Simulation summary

Formula & Symmetry & Functional & Shear modulus μ [GPa] & Young's modulus of elasticity [GPa] \\
\hline
CuAuS & Cmme, orthorhombic & DFT (r2SCAN) & 3 & 8 \\
TiCr$_{3}$Al$_{2}$C$_{2}$ & P3m1, trigonal & DFT (r2SCAN) & 129 & 303 \\